r²SCAN+rVV10 gives a (10-14)-oriented surface of Sm2InTe in R-3m a work function of 3.8 eV.

DFT-r2SCAN gives a (100)-oriented surface of Hf2AlSi2 in P4/mbm a work function of 4.3 eV.

RPBE predicts that a (001)-oriented surface of WGe2 in Pnma has a work function of 4.5 eV.

DFT-r2SCAN gives a (11-20)-oriented surface of AgMo6S8 Chevrel phase a work function of 5.4 eV.

r²SCAN+rVV10 gives a (201)-oriented surface of Hf3Ge in P42/n a work function of 3.7 eV.

DFT-r2SCAN gives a (131)-oriented surface of Sc6GeS5 in C2/m a work function of 3.0 eV.

r²SCAN+rVV10 predicts that a (111)-oriented surface of La3Si2O in C2/c has a work function of 2.5 eV.

DFT-r2SCAN gives a (111)-oriented surface of W in Pm-3n a work function of 4.3 eV. Measurements on W (Im-3m) find a work function of 4.35 eV (single crystal, (111) face).

DFT-r2SCAN predicts that a (210)-oriented surface of ZrVTc2 in Fm-3m has a work function of 3.9 eV.

DFT-r2SCAN predicts that a (010)-oriented surface of Ti3V in Immm has a work function of 4.3 eV.

DFT-r2SCAN predicts that a (10-10)-oriented surface of Li4Pd3Ga in R-3m has a work function of 3.0 eV.

DFT-r2SCAN predicts that a (312)-oriented surface of TaNb6Ga in Pm-3 has a work function of 3.9 eV.

DFT-r2SCAN gives a (111)-oriented surface of antiperovskite Co3InN a work function of 4.7 eV.

DFT-r2SCAN gives a (105)-oriented surface of ordered FeGa0.2Al0.8 in P4/mmm a work function of 4.7 eV.

DFT-r2SCAN predicts that the (111) surface of Fe5Pt in Cmmm has a work function of 4.1 eV.

DFT-r2SCAN gives a (0001)-oriented surface of Ti6Sn2N in P-3m1 a work function of 4.3 eV.